1. amorphous InGaZnO4 of low density (4.75 g/cm³), O atom (bonded to 1 Ga and 2 Zn; 2.74 Å from the defect) at an O vacancy (charge +2; the missing O was bonded to 1 In, 1 Ga and 1 Zn; nearest metals Zn at 2.0 Å, In at 2.3 Å, Ga at 2.9 Å, Zn at 3.2 Å and Ga at 3.3 Å): LAK on r2SCAN geometries (remark: such values missed their lab check; a learned potential made the glass) quadrupole coupling C_Q of ¹⁷O 4.93 MHz